DFT results

At the DFT (PBE) level, HfZrO4 (Pc) (-2% uniaxial strain along [010]) shows an a-axis length of 5.135 Å, a lattice constant b of 4.974 Å, a lattice constant c of 5.333 Å, a ρ of 8.136 g/cm³, a mean nearest-neighbour (NN) spacing of 2.064 Å and a shortest Zr–neighbor distance in the first coordination shell of 2.021 Å.
At the DFT (PBE) level, MgBi2SnO6 (Cm) shows a theoretical E_g (direct) of 3.131 eV.
At the DFT (PBE) level, BiRuSc2O6 (R3) (on the lattice of BiRuFe2O6) shows a mean nearest-neighbour (NN) spacing of 2.047 Å and a d_avg (Sc site to first-shell neighbours) of 2.061 Å.
At the DFT-LDA level, monoclinic Nb3AsP2 (Cm, No. 8) (ordered, space group Cm, 25% unlike pairs) shows a DOS within ~0.4 eV of E_F of 0.273 states/eV per atom.
According to AM05, monoclinic Ba8NBi4F (C2/m, No. 12) (uniaxial strain ε = -0.5% along [001]) has a mean atomic volume of 37.7 Å3/atom.
According to PET-OMAD-S (machine-learned potential), 2H-metallic silver (uniaxial strain ε = -1% along [0001]) has a strain energy per atom of 0.669 meV/atom and a tension-positive uniaxial stress of -1.180 GPa.
At the rev-vdW-DF2 level, Ga2AsBr (R3m) (+1% biaxial strain in the (0001) plane) shows a strain energy per atom of 1.167 meV/atom and an average in-plane stress (tensile positive) of 0.747 GPa.
At the WC level, hexagonal zirconium(III) nitride (P6_3/mmc, No. 194) ((11-20)-plane biaxial strain: -1%) (remark: doubtful) shows an average electron speed at the Fermi level of 4.672 10⁵ m/s.
According to DFT (PBE), CsRbMg2Cl6 (P-6m2) (-1% biaxial strain in the (0001) plane) has an out-of-plane strain ε_⊥ for the (0001) orientation of 0.155 %.
At the PBE+D3(BJ) level, trigonal In3GaTe2Se2 (P3m1, No. 156) (biaxially strained by -3.6% in the (0001) plane, cell otherwise fixed) shows a mean nearest-neighbour (NN) spacing of 2.660 Å, a shortest In–neighbor distance in the first coordination shell of 2.601 Å and a maximum distance from In to its first-shell neighbors of 2.786 Å.
At the HSE06@PBE level, trigonal Sn3S5Se (P3m1, No. 156) (under 1 GPa pressure) shows a theoretical E_g of 1.45 eV.
According to DFT-LDA, rhombohedral InAlO3 (R3c, No. 161) (uniaxial strain ε = -1% along [1-100]) has a theoretical E_g of 2.45 eV.